GaCsTeS (C2/m) by r2SCAN meta-GGA -> net moment 0.00 μB per atom
KCa2La2Fe2TiSbO12 (P-1) by r2SCAN meta-GGA -> density 5.03 g/cm³, energy above competing phases 27 meV/atom, cohesive energy 5.78 eV/atom
Zn8Hf9N18 (P3m1), (10-10) surface by r2SCAN meta-GGA -> surface energy 1.40 J/m²
Rh3Ni2La (P6/mmm) by r2SCAN meta-GGA -> volume 16.0 Å³ per atom